compound, symmetry, method, remark, excess enthalpy over a mechanical mixture of C2/m Sr2UCu2S5 and C2/m Sr2UAg2S5 [meV per atom]
Sr2UCuAgS5, Cm, r2SCAN meta-GGA, doubtful: it includes the strain energy of another functional's geometry, 7.258